1. tetragonal FeNi<sub>3</sub> (I4/mmm, tetragonal): SevenNet-l3i5 (machine-learned potential) bulk modulus 161 GPa
2. TiSnZrS3Se3 (R3): SevenNet-l3i5+D3(BJ) (machine-learned potential) bulk modulus 37 GPa
3. tetragonal Zr<sub>12</sub>Cu<sub>3</sub>Ni (I4/mmm, tetragonal): MACE-MPA-0 (machine-learned potential) bulk modulus 102 GPa
4. tetragonal CdTaNi<sub>2</sub> (P4/mmm, tetragonal): PBEsol bulk modulus 150 GPa
5. tetragonal HfV<sub>2</sub>WO<sub>10</sub> (P4, tetragonal): PET-MAD-S 1.6 (machine-learned potential) bulk modulus 76 GPa
6. hexagonal uranium arsenide (P6<sub>3</sub>/mmc, hexagonal), initialized in the NiAs-type phase: PBEsol bulk modulus 86 GPa; vs measured: UAs (Fm-3m): bulk modulus 90 GPa
7. rhombohedral LiTmS<sub>2</sub> (R-3m, rhombohedral): PET-OMat-S (machine-learned potential) bulk modulus 50 GPa
8. cubic Ir<sub>7</sub>Sn (Fm-3m, cubic): PBEsol bulk modulus 340 GPa
9. hexagonal Ni<sub>7</sub>Au<sub>2</sub> (P-62m, hexagonal): MACE-MPA-0 (machine-learned potential) bulk modulus 155 GPa
10. rhombohedral Hf<sub>5</sub>ZrS<sub>3</sub> (R3, rhombohedral): MACE-MPA-0 (machine-learned potential) bulk modulus 138 GPa
11. tetragonal Pd<sub>6</sub>Si (P4/mmm, tetragonal), in the Au<sub>6</sub>Si lattice: r2SCAN bulk modulus 66 GPa
12. tetragonal V<sub>2</sub>Mn<sub>3</sub>Al (P4/mmm, tetragonal): PET-OMat-S (machine-learned potential) bulk modulus 145 GPa